triclinic La₂YMoO₆ (P1, No. 1); WC (remark: not the ground state; doubtful: it includes the strain energy of another functional's geometry); Y₃MoO₆–La₃MoO₆ mixing energy (R-3 endmembers as reference): 10.56 meV/atom